{"formula": "InGaZnO4 (amorphous, low density, 5.53 g/cm³)", "case": "O atom (bonded to 2 In and 2 Zn; 2.70 Å from the defect) at interstitial H (charge +1; as a hydroxyl; nearest metals In at 2.6 Å, In at 2.6 Å, Ga at 2.8 Å, Zn at 3.1 Å and In at 3.1 Å)", "xc": "LAK on r2SCAN geometries", "remark": "such values missed their lab check; a learned potential made the glass; includes a lasting rearrangement of the glass", "¹⁷O quadrupolar coupling constant C_Q [MHz]": 2.34}